Calculated properties

Q: What does r2SCAN+rVV10 give for trigonal RbSmCdCl$_{6}$ [P$\bar{3}$1c]?
A: The electron density of states mass is 1.3 m_e, the effective density of conduction states at 300 K is 3.8e+19 per cm³, the distance to the next conduction band is 0.00 eV, the hole mass is 14 m_e, the hole density of states mass is 14 m_e and the effective density of valence states at 300 K is 1.3e+21 per cm³.

Task: estimate the r2SCAN+rVV10 result for tetragonal BaRhB [P4/nmm].
Answer: plasma frequency 1.35 eV, rms Fermi velocity 2.66 ×10⁵ m/s, resistivity times mean free path 79.0 ×10⁻¹⁶ Ω m², lowest plasma frequency 0.92 eV, highest plasma frequency 1.52 eV and resistivity times mean free path along best axis 66.4 ×10⁻¹⁶ Ω m²